DFT-r2SCAN predicts that the (001) matlockite-type CaBrF surface has a surface formation energy of 0.04 J/m^2.

DFT-r2SCAN gives the (331) surface of AuCdSb (space group F-43m) a surface formation energy of 0.54 J/m^2.

DFT-r2SCAN gives the (02-1) surface of Mo12CrSi23 (space group P1) a surface formation energy of 2.04 J/m^2.

DFT-r2SCAN gives the (110) Al8 Cd1 In8 O32 Zn7 surface (space group Fmm2, orthorhombic) a surface formation energy of 1.25 J/m^2.

r2SCAN+rVV10 gives the (100) Ge1 Te4 Zn2 surface (space group I-42m, tetragonal) a surface formation energy of 0.45 J/m^2.

DFT-r2SCAN predicts that the (010) Ga5 O12 Sc3 surface (space group Cm, monoclinic) has a surface formation energy of 1.71 J/m^2.

DFT-r2SCAN gives the (11-24) In1 Nd1 Zn1 surface (space group P6_3/mmc, hexagonal) a surface formation energy of 1.02 J/m^2.

DFT-r2SCAN gives the (11-20) surface of La2IrCu3 (space group R-3m) a surface formation energy of 0.88 J/m^2.

r2SCAN+rVV10 gives the (001) ZnGa(HPO4)(PO4)·2H2O surface (space group P2_1, monoclinic) a surface formation energy of 0.50 J/m^2.

DFT-r2SCAN gives the (100) O48 Rh16 S1 W7 surface (space group Fmmm, orthorhombic) a surface formation energy of 1.34 J/m^2.

DFT-r2SCAN gives the (221) surface of LaNi4Pt (space group Cmmm) a surface formation energy of 1.83 J/m^2.

DFT-r2SCAN gives the (121) surface of Fe4Pt (space group I4/m) a surface formation energy of 2.27 J/m^2.